Computed values

When RuNbO4 (Cmmm) is calculated with rSCAN, the net spin moment is 0.2 μ_B/atom.